Computed values

splitting of the Si–N linkage of Si(OSiH3)3-NHSiH3 (a molecular model of silicon oxynitride) by HF acting with the H3O⁺ cation in aqueous media, explicit solvation by 3 extra waters, 1 molar etchant in preassociated form, associative channel by ωB97M-V/SMD//B3LYP-D4 (remark: this method missed its lab check; ωB97M-V's Si-N barriers are far below those from measured etch rates) => gas-phase electronic part of the Gibbs energy barrier at 25 °C -108.2 kJ/mol, continuum solvation part of the Gibbs energy barrier at 25 °C 67.1 kJ/mol, zero-point part of the Gibbs energy barrier at 25 °C 14.9 kJ/mol, thermal enthalpy part of the Gibbs energy barrier at 25 °C -0.7 kJ/mol, entropic (-TΔS) part of the Gibbs energy barrier at 25 °C 61.4 kJ/mol
aqueous Si(OH)3-SiH3 + H2O reaction assisted by NH3 (Si–Si cleavage in a cluster model of silicon), extra explicit waters: 3, etchant: 1 M, mechanism: associative by ωB97M-V/SMD//B3LYP-D4 (remark: this method missed its lab check) => gas-phase electronic part of the Gibbs energy barrier at 25 °C -19.5 kJ/mol, continuum solvation part of the Gibbs energy barrier at 25 °C 10.8 kJ/mol, zero-point part of the Gibbs energy barrier at 25 °C 12.6 kJ/mol, thermal enthalpy part of the Gibbs energy barrier at 25 °C -4.8 kJ/mol, entropic (-TΔS) part of the Gibbs energy barrier at 25 °C 63.9 kJ/mol
the aqueous cleavage of the Si-O bond of Si(OSiH3)F2-OSiH3 (a cluster model of SiO2) by HCl, 3 further explicit waters, etchant at 1 mol/L, its parts already together, associative path by ωB97M-V/SMD//B3LYP-D4 (remark: this method missed its lab check) => gas-phase electronic part of the Gibbs energy barrier at 25 °C 27.9 kJ/mol, continuum solvation part of the Gibbs energy barrier at 25 °C -3.8 kJ/mol, zero-point part of the Gibbs energy barrier at 25 °C 8.4 kJ/mol, thermal enthalpy part of the Gibbs energy barrier at 25 °C 1.0 kJ/mol, entropic (-TΔS) part of the Gibbs energy barrier at 25 °C 56.2 kJ/mol
aqueous cleavage of the Si-O bond of SiH(OSiH3)2-OSiH3 (a cluster model of hydrogen silsesquioxane) by water (helped by H3PO4), extra explicit waters: 3, etchant: 1 M, mechanism: associative by ωB97M-V/SMD//B3LYP-D4 (remark: this method missed its lab check) => gas-phase electronic part of the Gibbs energy barrier at 25 °C -14.6 kJ/mol, continuum solvation part of the Gibbs energy barrier at 25 °C 38.0 kJ/mol, zero-point part of the Gibbs energy barrier at 25 °C -5.6 kJ/mol, thermal enthalpy part of the Gibbs energy barrier at 25 °C -3.1 kJ/mol, entropic (-TΔS) part of the Gibbs energy barrier at 25 °C 66.3 kJ/mol
cleavage of the B–N bond by aqueous F⁻ in the B(OH)2-NHSiH3 cluster model of SiBN, extra explicit waters: 3, etchant: 1 M, mechanism: associative by ωB97M-V/SMD//B3LYP-D4 (remark: this method missed its lab check) => gas-phase electronic part of the Gibbs energy barrier at 25 °C -1.1 kJ/mol, continuum solvation part of the Gibbs energy barrier at 25 °C 15.6 kJ/mol, zero-point part of the Gibbs energy barrier at 25 °C -0.7 kJ/mol, thermal enthalpy part of the Gibbs energy barrier at 25 °C -4.0 kJ/mol, entropic (-TΔS) part of the Gibbs energy barrier at 25 °C 62.7 kJ/mol
aqueous TaO(OH)2-OTaO(OH)2 + H2SO4 reaction (Ta–O cleavage, Ta2O5 cluster model), reactants plus 3 explicit H2O, preformed etchant complex conc. 1 M, incoming group attaches to the metal first by ωB97M-V/SMD//B3LYP-D4 (remark: this method missed its lab check; the metal has fewer neighbors than in many solids, so may react far more easily than its film; the metal may hold too few waters; ωB97M-V's barriers on metals are below measured ones; forms with a further bridge, which can be much lower, were left out) => gas-phase electronic part of the Gibbs energy barrier at 25 °C 27.8 kJ/mol, continuum solvation part of the Gibbs energy barrier at 25 °C 34.3 kJ/mol, zero-point part of the Gibbs energy barrier at 25 °C -2.7 kJ/mol, thermal enthalpy part of the Gibbs energy barrier at 25 °C -1.8 kJ/mol, entropic (-TΔS) part of the Gibbs energy barrier at 25 °C 2.6 kJ/mol
aqueous-phase acidic Si–Br hydrolysis with H3O⁺ in a SiH(SiH3)2–Br cluster representing silicon after halogen etching, extra explicit waters: 3, etchant: 1 M, mechanism: associative by ωB97M-V/SMD//B3LYP-D4 (remark: this method missed its lab check; probably too high, as the hydronium must stay beside the bond) => gas-phase electronic part of the Gibbs energy barrier at 25 °C 90.9 kJ/mol, continuum solvation part of the Gibbs energy barrier at 25 °C -100.0 kJ/mol, zero-point part of the Gibbs energy barrier at 25 °C 6.2 kJ/mol, thermal enthalpy part of the Gibbs energy barrier at 25 °C -5.8 kJ/mol, entropic (-TΔS) part of the Gibbs energy barrier at 25 °C 66.0 kJ/mol
Si-O bond breaking by aqueous F⁻/NH4⁺ etchant in the Si(CH3)(OH)2-OSiH3 cluster model of low-k carbon-doped oxide, explicit solvation by 3 extra waters, 1 molar etchant in preassociated form, associative channel by ωB97M-V/SMD//B3LYP-D4 (remark: this method missed its lab check) => gas-phase electronic part of the Gibbs energy barrier at 25 °C -48.5 kJ/mol, continuum solvation part of the Gibbs energy barrier at 25 °C 37.9 kJ/mol, zero-point part of the Gibbs energy barrier at 25 °C 15.8 kJ/mol, thermal enthalpy part of the Gibbs energy barrier at 25 °C -4.3 kJ/mol, entropic (-TΔS) part of the Gibbs energy barrier at 25 °C 63.6 kJ/mol
rupture of the Ge–H bond in Ge(GeH3)(OH)2-H (a cluster representing germanium) on reaction with HF2⁻ in aqueous medium, extra explicit waters: 3, etchant: 1 M, mechanism: associative by ωB97M-V/SMD//B3LYP-D4 (remark: this method missed its lab check; ωB97M-V's barriers for Ge and SiGe are far above those from measured etch rates) => gas-phase electronic part of the Gibbs energy barrier at 25 °C -13.4 kJ/mol, continuum solvation part of the Gibbs energy barrier at 25 °C 69.5 kJ/mol, zero-point part of the Gibbs energy barrier at 25 °C 3.3 kJ/mol, thermal enthalpy part of the Gibbs energy barrier at 25 °C -0.1 kJ/mol, entropic (-TΔS) part of the Gibbs energy barrier at 25 °C 54.3 kJ/mol
the aqueous cleavage of the Ge-S bond of GeH2(OH)-SGeH3 (a cluster model of GeS2) by HF, 3 further explicit waters, etchant at 1 mol/L, associative path by ωB97M-V/SMD//B3LYP-D4 (remark: this method missed its lab check) => gas-phase electronic part of the Gibbs energy barrier at 25 °C 39.0 kJ/mol, continuum solvation part of the Gibbs energy barrier at 25 °C -12.3 kJ/mol, zero-point part of the Gibbs energy barrier at 25 °C -3.7 kJ/mol, thermal enthalpy part of the Gibbs energy barrier at 25 °C 1.6 kJ/mol, entropic (-TΔS) part of the Gibbs energy barrier at 25 °C 47.4 kJ/mol
the aqueous cleavage of the Si-O bond of Si(OSiH3)(OH)F-OSiH3 (a cluster model of SiO2) by acid hydrolysis with H3O⁺, 3 further explicit waters, etchant at 1 mol/L, associative path by ωB97M-V/SMD//B3LYP-D4 (remark: this method missed its lab check; probably too high, as the hydronium must stay beside the bond) => gas-phase electronic part of the Gibbs energy barrier at 25 °C 52.3 kJ/mol, continuum solvation part of the Gibbs energy barrier at 25 °C -43.1 kJ/mol, zero-point part of the Gibbs energy barrier at 25 °C 8.2 kJ/mol, thermal enthalpy part of the Gibbs energy barrier at 25 °C -9.1 kJ/mol, entropic (-TΔS) part of the Gibbs energy barrier at 25 °C 74.8 kJ/mol
the aqueous cleavage of the Ge-O bond of GeH3-OH by H3PO4, 3 further explicit waters, etchant at 1 mol/L, associative path by ωB97M-V/SMD//B3LYP-D4 (remark: this method missed its lab check) => gas-phase electronic part of the Gibbs energy barrier at 25 °C -21.3 kJ/mol, continuum solvation part of the Gibbs energy barrier at 25 °C 23.6 kJ/mol, zero-point part of the Gibbs energy barrier at 25 °C 1.9 kJ/mol, thermal enthalpy part of the Gibbs energy barrier at 25 °C -2.3 kJ/mol, entropic (-TΔS) part of the Gibbs energy barrier at 25 °C 52.3 kJ/mol